silicon-I, indium–gallium complex (In_Si–Ga_Si), total magnetization (μB): 0 for q = 0, 1 for q = -1 by r2SCAN (remark: from an extrapolated curve; such barriers missed their lab check, and real ones can be far lower) => ΔEb for electron capture, q = 0 (classical, from potential energy curves along the configuration coordinate) 0.04 eV
gas-phase ion-pair formation e⁻ + AsMe2(NiPr2) → AsMe2⁻ + NiPr2⁺ (rearranged) + e⁻ by r2SCAN-D4//ωB97X-D3(BJ) (remark: not checked against measurements) => Eth (thermochemical, 0 K) 6.24 eV
InGaZnO4 [P2/m], interstitial F, Ga and Zn ordered in rows, charge +2, spin 3/2, about Cs symmetry, nucleus: In with 6 O at 2.14 to 2.25 Å, 7.38 Å from the atom with the most spin, mean of 2 alike by DD-PBE0 on HSE06 geometries (remark: the sign means little, as η is near 1) => indium-115 quadrupole coupling constant eQV_zz/h 145 MHz
non-crystalline ZrO2, reaction Zr-O + H2S → Zr-SH + H-O of one molecule with one Zr-O bond, a single 1.96 Å bond, picked for its low product energy, between the attacked Zr (bound to 6 O) and the leaving O (bound to 2 Zr, bond angle 146°) by PBE0-D3(BJ) on r2SCAN+rVV10 geometries (remark: barely checked against measurements; a learned potential made the glass; other bonds change too; probably about 0.2 eV too low, to judge by coupled cluster on molecules; the search is unsure in glasses with a metal) => reaction barrier measured from the free molecule and the empty glass 1.26 eV, E_act with respect to the molecule's most favorable state next to the bond 0.62 eV
B1 magnesium oxide, vacancy–titanium complex (Va_Mg–Ti_Mg), charge +2, spin 1, about C2v symmetry, nucleus: Mg with 6 O at 2.06 to 2.13 Å, 2.13 Å from the atom with the most spin by DD-PBE0 on HSE06 geometries (remark: HSE06, which gave the structure, may spread the hole too far) => ²⁵Mg quadrupolar coupling constant CQ -3.12 MHz, integrated spin magnetization in the atom's Voronoi volume -0.008 electrons
dissociation of adsorbed CH2CHCHCH2 into adsorbed CH2CHCHCH and H on Ir(100) by r2SCAN+rVV10//rev-vdW-DF2 (remark: not checked against measurements) => reaction energy for separately adsorbed reactants and products -0.40 eV
quartz (silica) [P3221, no. 154], potassium–zirconium complex (K_i–Zr_Si), 0 charge state, S = 1/2, symmetry close to C1 by HSE06 (remark: this charge is never the stable one) => combined contribution of all potassium atoms to the net spin magnetisation 0.01 electrons, combined contribution of all oxygen atoms to the net spin magnetisation 0.29 electrons, combined contribution of all silicon atoms to the net spin magnetisation 0.02 electrons, combined contribution of all zirconium atoms to the net spin magnetisation 0.69 electrons
β-Si3N4(0001) (NH2: 6.0 nm⁻², NH: 6.0 nm⁻²), band of the antisymmetric C-H stretch of CH2 bonded to C and N (mixed with the C-H stretch of CH3 bonded to N; one mode per cell) at the reacting site before the step N-Hf(NH2)(NEtMe)2* + NH3 → N-Hf(NH2)2(NEtMe)* + HNEtMe (earlier: Hf(NEtMe)4 binds at N-H and loses NEtMe as HNEtMe, then NH3 replaces the grafted group's NEtMe with NH2, releasing HNEtMe), simulation cell of 1.5 nm² by r2SCAN+rVV10 (remark: not checked against measurements) => IR intensity per cell with the field normal to the surface 9.2 km/mol